First-principles data

At the DFT-PBEsol level, Sr$_2$TiCrO$_6$ (P4/mmm) shows a density of states within about 0.2 eV of the Fermi level of 0.298 states/eV per atom, a spin polarisation near the Fermi level of 94.53 % and a largest spin moment on one atom of 1.770 μB.

At the rev-vdW-DF2 level, ZrMo3N4 (P-3m1) (at 12 GPa) shows a density of states within about 0.2 eV of the Fermi level of 0.373 states/eV per atom.

At the DFT-PBEsol level, TiAl (P2/m) (shear strain of +4.5% between the [001] and [010] directions) shows a density of states within about 0.2 eV of the Fermi level of 0.720 states/eV per atom, an energy relative to the unstrained cell of 9.724 meV/atom and a shear stress of 4.286 GPa.

At the DFT-PBEsol level, PtCo$_3$SnS$_2$ (R$\bar{3}$m) (+1.6% [0001] uniaxial strain, lateral dimensions fixed) (remark: doubtful) shows a density of states within about 0.2 eV of the Fermi level of 0.810 states/eV per atom and a spin polarisation near the Fermi level of -12.61 %.